DFT results

Within r2SCAN+rVV10//rev-vdW-DF2, cyclo[CH(SiH)CHCHCHCH] adsorbed on Co/Si-terminated CoSi2(110) (remark: the same calculation in rev-vdW-DF2 missed its lab check) is found to have a formation energy taking SiH4(g), CH4(g) and H2(g) as reference states of 4.92 eV.
an isolated neutral K–Hf atom pair (lowest electronic state found, spin-unrestricted) was studied in scalar-relativistic r2SCAN, where its expectation value of S² at a separation of 2.2 Å equals 3.80, its expectation value of S² at a separation of 2.4 Å equals 3.82, its expectation value of S² at a separation of 2.6 Å equals 3.84, its expectation value of S² at a separation of 2.8 Å equals 3.84 and its expectation value of S² at a separation of 3 Å equals 3.84.
An O atom (bonded to 1 In, 1 Ga and 2 Zn at 1.93 to 2.24 Å) in InGaZnO4 with an amorphous structure (defect-free, quenched sample 6) was studied in r2SCAN with semicore states (remark: such values missed their lab check; a learned potential made the glass), where its ¹⁷O quadrupolar coupling constant C_Q equals -0.98 MHz.
Within RPBE + defect scattering theory, F on Si's site in VSi2 (P6222) (remark: not checked against measurements; only the initial slope, as a whole at.% may add far less; another form has nearly the same energy) is found to have a Tr(Δρ0)/(3c) (c → 0) of 62.2 μΩ cm per at.%.
Within r2SCAN+rVV10, wurtzite ZnO with aluminum substituted on 8.33% of cation sites and a compensating cation-vacancy concentration of 4.17% of cation sites (stress-free, one quasi-random Zn42Al4O48 cell) (remark: not checked against measurements) is found to have a unit-cell parameter a of 3.215 Å and a c of 5.150 Å.
Hf0.25Zr0.75O2:Ca (Pca2₁, 3.12% cation-site substitution, 1.56% of O sites vacant for charge balance) (stress-free, one quasi-random Zr24Hf7CaO63 cell) was studied in r2SCAN+rVV10, where its volume per cation equals 33.88 Å3 and its mean polar displacement of the anions from their fluorite sites equals 0.276 Å.
Within HSE06 hybrid DFT, the W(i) defect in w-AlN (remark: a lower state may be missing; the guest may have taken a host atom's site; a further charge may be stable; this method missed its lab check) is found to have a most positive stable charge state of 5 e.
the aqueous cleavage of the Si-F bond of Si(OH)3-F by water (helped by F⁻) (3 further explicit waters, etchant at 1 mol/L, associative path) was studied in ωB97M-V/C-PCM//B3LYP-D4 (remark: this method missed its lab check), where its Gibbs free energy of activation ΔG‡ at 25 °C for the greatest climb from the reactants or any previously reached minimum equals 57.3 kJ/mol and its log10(k_Eyring/s⁻¹) per bond at 25 °C with 1 mol/L etchant equals 2.8.
Interstitial Ru in ferroelectric LiTaO3 (R3c) was studied in r2SCAN with HSE06 band edges (remark: a lower state may be missing; less sure for a partly filled d or f shell; an unsure finite-size correction; the host's gap is unsure), where its (+5/+4) transition level above the valence band equals 1.68 eV, its (+5/+4) transition level below the conduction band equals 3.76 eV, its (+4/+3) transition level above the valence band equals 2.41 eV and its (+4/+3) transition level below the conduction band equals 3.03 eV.
Within r2SCAN+rVV10, the reaction O-H* + Mo(PhEt)2 → O-Mo(PhEt)(PhEt·H)* (Mo(PhEt)2 = bis(ethylbenzene)molybdenum) on amorphous Al2O3 surface with an OH density of 7.2 nm⁻² (2.22 nm² cell) (remark: not checked against measurements; one patch of a glass that a learned potential made; other bonds change too; the slab has a lower form) is found to have a reaction energy with the products still adsorbed and the surface annealed, referenced to the separated reactants of -1.07 eV.
SiCl2 adsorbed on TiN(111), with a full layer of NH in the places of the next N (coverage 1.08 per nm², intact) was studied in r2SCAN+rVV10 (remark: an idealized termination), where its surface distortion energy equals 3.22 eV, its energy cost of distorting the adsorbate from its free geometry to its adsorbed geometry equals 0.46 eV, its interaction energy between the deformed adsorbate and the deformed surface equals -6.19 eV, its ΔEc,nl on adsorption (nonlocal dispersion term) equals -0.39 eV, its ΔZPE of adsorption equals 0.08 eV and its top harmonic vibrational wavenumber of the adsorbate equals 736 1/cm.
Within transition-state theory on rev-vdW-DF2//r2SCAN+rVV10, tetrakis(dimethylamido)hafnium adsorbed on a full inhibitor layer of C6H6 (bound by C6H6 → C6H6*; 2.5 per nm²), less one molecule per cell, on Ru (0001), bare (1.57 nm² cell, gas at 10 Pa) (remark: not checked against measurements; the inhibitors move aside, over an unknown barrier; with estimated vibrations) is found to have a log10 of the equilibrium fractional coverage of the molecular (non-dissociated) precursor state at 250 °C, ignoring its reactions of -12.2.
Within ωB97X-D3(BJ), the transition state of the gas-phase reaction CoCp2 + Si(NH2)4 → Co(NHSi(NH2)3)Cp + CpH (doublet path; second reactant: a molecular model of an amino group; surface modeled: silicon nitride) (remark: another of the model's groups binds in the highest saddle, which may lie too low) is found to have a bond-breaking Co···C distance of 3.10 Å, a Mayer bond order for the Co-C bond being cleaved of 0.21, a bond-breaking H···N distance of 1.40 Å, a Mayer bond order for the H-N bond being cleaved of 0.28, a r_Co–N (forming bond) of 1.95 Å and a Mayer bond order (MBO) of the Co–N bond being formed of 0.59.
The etch step (*Si)2(*SiH)Si(OCH3) + HF(g) → (*Si)2SiF(OCH3) + *SiH2 (HF breaking the Si-Si dimer bond) on Si(100)-(2×1), with one H on each dimer atom (1.18 nm² cell) was studied in r2SCAN+rVV10 (remark: not checked against measurements), where its binding energy of the reactant to the surface (negative if bound) equals -0.50 eV and its ΔE (separated reactants → product) equals -1.52 eV.
the reaction CH2N(C)CHC* → CH2NC* + CHC* on Ni-terminated δ-Ni2Si(100) (axes b < a < c) was studied in rev-vdW-DF2 (remark: this method missed its lab check), where its forward barrier Ea,fwd, referenced to the adsorbed reactant equals 0.67 eV.
the gas-phase oxidative addition Rh(C2H4)2(acac) + HCl → RhH(C2H4)2(acac)Cl (acac: acetylacetonate) was studied in transition-state theory with Eckart tunneling on PBE0-D3(BJ)//ωB97X-D3(BJ) (remark: the same calculation in ωB97M-V missed its lab check on rates; may be far slower at low pressure), where its log10 k at 100 °C (high-pressure limit, k in cm³ molecule⁻¹ s⁻¹) equals -21.1, its log10 k at 200 °C (high-pressure limit, k in cm³ molecule⁻¹ s⁻¹) equals -19.3, its log10 k at 300 °C (high-pressure limit, k in cm³ molecule⁻¹ s⁻¹) equals -18.2 and its log10 k at 400 °C (high-pressure limit, k in cm³ molecule⁻¹ s⁻¹) equals -17.4.
Within LAK, an O vacancy in a stack of amorphous HfO2 between W(110) electrodes (9.6 Å from the electrode's outer plane at interface 1, in the amorphous HfO2, at a site bonded to 2 Hf, 8.8×10¹³ per cm²) (remark: one site in one model; only metastable here; another charge is nearly as low) is found to have a charge state at the electrode Fermi level of 0.00 e and a Bader electron transfer from the defect to the electrode of 0.02.
Within optB88-vdW//rev-vdW-DF2, SiH4(ad) + Cl(ad) → SiH3(ad) + HCl(ad) on PtSi(011) (Si termination, b < a < c) (remark: the same calculation in rev-vdW-DF2 missed its lab check; a lower path, on which other bonds change too, may exist) is found to have an activation energy relative to the separately adsorbed reactants of 1.54 eV.
Within ωB97M-V/SMD//B3LYP-D4, the second transition state in the aqueous cleavage of the Si-O bond of Si(OPO(OH)2)(OSiH3)2-OSiH3 (a cluster model of SiO2) by HF with H3O⁺ (3 further explicit waters, etchant at 1 mol/L, its parts already together, associative path; at this point: H transfer) is found to have a Wiberg index of the scissile Si–O bond to the leaving group of 0.45, an IAO atomic charge at the Si centre of 1.92 e and a partial charge on the leaving oxygen from intrinsic atomic orbital analysis of -0.90 e.
A C atom (bonded to 2 O and C, and to Si of the surface) of intact adsorbed EtCOOH on pristine NiSi(010) in the Pnma setting with b as the smallest lattice parameter (coverage 0.89 per nm²) was studied in r2SCAN+rVV10 (remark: the thin slab distorts; the surface is metastable, as it has a lower form; at best metastable, as a reacted form is lower; a bond of the surface opens), where its C-O bond length (min) equals 1.39 Å, its largest bond length d(C–O) equals 1.48 Å, its bond distance R(C–C) equals 1.52 Å, its carbon–silicon bond distance to the surface equals 2.01 Å and its vertical offset Δz from the highest non-H atom of the pre-adsorption surface equals 1.7 Å.
Within r2SCAN-D4//ωB97X-D3(BJ), gaseous GeMe3(NHMe) (name: trimethyl(methylamino)germane) (remark: not checked against measurements) is found to have an IP_vert of 8.01 eV and an AIE of 7.43 eV.
Within a collision-limit estimate on PBE0-D3(BJ), the gas-phase reaction Zr(OMe)3(OSiMe3) → Zr(OMe)3 + OSiMe3 (remark: not checked against measurements) is found to have an upper limit of log10 k∞ (k∞ in s⁻¹) at 200 °C of -38.2, an upper limit of log10 k∞ (k∞ in s⁻¹) at 300 °C of -27.9 and an upper limit of log10 k∞ (k∞ in s⁻¹) at 400 °C of -20.7.
Within r2SCAN meta-GGA, the Fe(i) defect in diamond-cubic Ge (remark: a lower state may be missing) is found to have a number of unpaired electrons (q = +1) of 3, a number of unpaired electrons (q = 0) of 2, a m_loc(Fe), q = +1, PAW-sphere projection of 2.70 μB and a m_loc(Fe), q = 0, PAW-sphere projection of 2.22 μB.
The reaction O-H* + Ti(NMe2)4 → O-Ti(NMe2)3* + HNMe2 (Ti(NMe2)4 = tetrakis(dimethylamido)titanium) at a full inhibitor layer of acetic acid (bound by AcOH + OH* → C2H3O2* + H2O; 4.1 per nm²), less one molecule per cell, on amorphous TiO2 with 4.1 OH per nm² (1.46 nm² cell) was studied in rev-vdW-DF2//r2SCAN+rVV10 (remark: not checked against measurements; one patch of a glass that a learned potential made), where its reaction energy from the separated reactants to the adsorbed products equals -2.03 eV and its reaction energy from the separated reactants to the separated products equals -1.55 eV.